First-principles data

Crystal	Space group	Case	Method	Remark	Result
MnPd4Zn	P21/m	-	PBE	not the ground state	N(E) within ~0.4 eV of EF 0.435 states/eV per atom; spin polarization around the Fermi energy 3.24 %; maximum site-projected spin moment 3.903 μB
AgAl3	Cmmm	Cu_Ag, 1 out of 8	PBEsol	-	N(E) within ~0.4 eV of EF 0.358 states/eV per atom
Ag6ZnIn	P4/mmm	-	PBEsol	-	N(E) within ~0.4 eV of EF 0.301 states/eV per atom
Mg2PtSi	P6_3/mmc	-	PBE	-	N(E) within ~0.4 eV of EF 0.216 states/eV per atom
NbMoSe4	P-3m1	-	GFN1-xTB (tight binding)	-	N(E) within ~0.4 eV of EF 0.532 states/eV per atom
Zr4Pd2O	Fd-3m	-	SCAN	doubtful	N(E) within ~0.4 eV of EF 0.879 states/eV per atom
BaCd2Sb2	P-3m1	-	PBEsol	-	N(E) within ~0.4 eV of EF 0.052 states/eV per atom
Ti2HfCN2	P-3m1	Zr_Hf, 1 out of 4	vdW-DF	-	N(E) within ~0.4 eV of EF 0.332 states/eV per atom
Co2ZrSi2	I4/mmm	Hf_Zr, 1 out of 5	PBEsol	-	N(E) within ~0.4 eV of EF 0.564 states/eV per atom
NbWS3Se	Cm	-	PBE+D3(BJ)	doubtful	N(E) within ~0.4 eV of EF 0.443 states/eV per atom
C14 TaCo2	P6_3/mmc	-	r²SCAN	-	N(E) within ~0.4 eV of EF 1.341 states/eV per atom
Co2IrPtNi4Si8	Pm	-	PBE	-	N(E) within ~0.4 eV of EF 0.320 states/eV per atom; mixing energy relative to CoPtNi2Si4 and CoIrNi2Si4 in the P21/m structure -1.058 meV/atom